Computed values

MgO (Fm-3m), Li on Mg's site next to interstitial H, charge 0, atom: O with 1 H at 0.98 Å, 5 Mg at 2.14 to 2.24 Å and 1 Li at 2.48 Å, 1.0 Å from the defect; r2SCAN ΔSCF (remark: such values missed their lab check); core-level O 1s binding-energy shift (relative to the perfect crystal): 2.59 eV; initial-state part of the O 1s shift (relative to the perfect crystal): 2.19 eV; final-state (screening) part of the O 1s shift (relative to the perfect crystal): 0.40 eV
the gas-phase dissociative ionization e⁻ + AsMe2(OSiMe3) → AsMe(OSiMe3) + CH3⁺ + 2 e⁻; CCSD(T)//ωB97X-D3(BJ) (remark: not checked against measurements); thermochemical threshold energy at 0 K: 12.54 eV
clean C54-TiSi2(001), surface Si atom (bonded to 2 Si and 4 Ti, and to W of the adsorbate; 0.1 Å below the adsorbate-free surface's top heavy atom) beside reacted WCl5 (split into Cl4W (on Si and Ti) and Cl (on Ti)), surface concentration Γ = 0.64 nm⁻²; PBEsol ΔSCF on r2SCAN+rVV10 geometries (remark: its lab check passed, but had no case like this; the thin slab distorts; the surface is metastable, as it has a lower form; other products may be lower); core-level Si 2p3/2 binding energy (from the Fermi level, calibrated to one measured line): 99.43 eV; core-level Si 2p3/2 binding-energy shift (relative to the substrate's own line): 0.27 eV
a 6-atom Sb cluster on hydroxylated α-Al2O3(0001), with 15.3 bridging OH per nm², lowest heaped or upright form; r2SCAN+rVV10; shortest Sb-Sb distance within the cluster: 2.86 Å; shortest distance to a surface H atom: 2.82 Å; net Bader charge on the cluster: 0.08 e; net Hirshfeld spin moment on the cluster: 0.0 μB; adhesion energy against the free cluster frozen in this shape (positive if bound): 0.90 eV
cubic diamond (C), lithium substitutional, charge -1, spin 1, about Cs symmetry, nucleus: C with 3 C at 1.47 to 1.50 Å and 1 Li at 1.71 Å, 2.84 Å from the atom with the most spin; HSE06; isotropic ¹³C hyperfine coupling a: 34.0 MHz; axial ¹³C hyperfine coupling b (A∥ = a + 2b): 16.4 MHz; net spin on the atom (in its Voronoi cell): 0.259 electrons; net s spin on the atom (in its PAW sphere): 0.015 electrons; net p spin on the atom (in its PAW sphere): 0.174 electrons
ferroelectric orthorhombic HfO2, substitutional silicon impurity at the hafnium site paired with a substitutional scandium impurity at the hafnium site, charge -2, spin 1/2, about C1 symmetry, nucleus: O with 3 Hf at 2.07 to 2.18 Å, 2.58 Å from the atom with the most spin; DD-PBE0 on HSE06 geometries (remark: the electron may be partly the host's own); isotropic ¹⁷O hyperfine coupling a: -23.9 MHz; axial ¹⁷O hyperfine coupling b (A∥ = a + 2b): -3.44 MHz; quadrupole coupling eQVzz/h of ¹⁷O: 1.59 MHz; net spin on the atom (in its Voronoi cell): 0.034 electrons
non-crystalline In-Zn oxide of metal composition In:Zn = 5:1, O atom (bonded to 2 In and 1 Zn; 2.54 Å from the defect) at an O vacancy holding one H (charge +1; as H on metal; the missing O was bonded to 4 In; nearest metals In at 2.0 Å, In at 2.4 Å, In at 2.4 Å, In at 2.9 Å and In at 3.4 Å); HSE06 on r2SCAN geometries (remark: such values missed their lab check; a learned potential made the glass); quadrupole coupling C_Q of ¹⁷O: 6.42 MHz
amorphous indium gallium zinc oxide with an atomic ratio of In:Ga:Zn = 1:4:1, Ga atom (bonded to 5 O; to 4 O without the defect; 2.94 Å from the defect) at an O vacancy (charge +2; the missing O was bonded to 3 Ga; nearest metals Ga at 2.4 Å, Ga at 2.8 Å, Ga at 2.9 Å, Ga at 3.2 Å and Ga at 3.3 Å); r2SCAN (remark: such values missed their lab check; a learned potential made the glass; includes a lasting rearrangement of the glass); quadrupole coupling C_Q of ⁷¹Ga: -32.1 MHz; field-gradient asymmetry η: 0.40